rev-vdW-DF2 gives HCN(ads) → CH(ads) + N(ads) on CoSi(100) with mixed Co/Si termination a C-N distance in the transition state (breaking bond) of 1.92 Å, a magnitude of the transition state's imaginary frequency (rigid slab) of 460 cm-1, a net Bader charge on the adsorbate in the transition state of -2.15 e and a zero-point correction to the forward barrier of -0.05 eV.
transition-state theory on r²SCAN+rVV10 predicts that the reaction Si2H6(g) → SiH3* + SiH3* (dissociative adsorption; SiH3 goes to the Si atom and SiH3 to the Ge atom) at the two atoms of one dimer (bare Si and bare Ge) on otherwise H-passivated Si(001)-2×1 surface (cell cross-section 2.36 nm² parallel to the surface) (remark: this method missed its lab check on barriers) has a log10 of the rate of crossing the barrier in s⁻¹ (from the gas at 1 Torr, per free site, 400 °C) of -0.3, a log10 of the rate of crossing the barrier in s⁻¹ (from the gas at 1 Torr, per free site, 600 °C) of 0.2, a log10 of the rate of crossing the barrier in s⁻¹ (from the gas at 1 Torr, per free site, 800 °C) of 0.5, a log10 of the rate of crossing the barrier in s⁻¹ (from the gas at 1 Torr, per free site, 1000 °C) of 0.7, a log10 of the rate constant of crossing the barrier in s⁻¹ (from the adsorbed state, 400 °C) of 6.9 and a log10 of the rate constant of crossing the barrier in s⁻¹ (from the adsorbed state, 600 °C) of 8.1.